{"compound": "Mn4RhCo3", "space_group": "I4/mmm", "system": "neutral Co-on-Rh antisite, 32-atom cell, from the pure elements", "method": "LDA", "defect formation energy [eV]": -0.01}
{"compound": "InAg2Sr2", "system": "film with its surfaces parallel to the (101) planes, thickness ≈ 9 Å, indices referred to the ordered cell, Na substituted for the outermost Sr", "method": "PBEsol", "remark": "doubtful", "DOS within ~0.2 eV of EF [states/eV per atom]": 0.664}